r2SCAN+rVV10 run on fluorinated monoclinic HfO2(001), with 7.6 bridging F per nm², S atom (bonded to H and C, and to Hf of the surface; donating an H bond to O) of intact adsorbed EtSH, coverage 0.95 per nm² (remark: one of several forms of this termination; the surface is metastable, as it has a lower form) finished: S–H bond length = 1.36 Å, S–C bond length = 1.83 Å, S–Hf bond length to the surface = 2.75 Å, H-to-acceptor separation in the H bond donated to oxygen = 2.01 Å, vertical distance above the highest heavy atom of the adsorbate-free surface = 1.5 Å
r2SCAN+rVV10 run on clean (10-10) surface of β-Si3N4, S atom (bonded to H and C, and to Si of the surface) of intact adsorbed EtSH, surface coverage 0.76 nm⁻² finished: S–H bond length = 1.35 Å, S–C bond length = 1.86 Å, S–Si bond length to the surface = 2.29 Å, vertical distance above the highest heavy atom of the adsorbate-free surface = 2.6 Å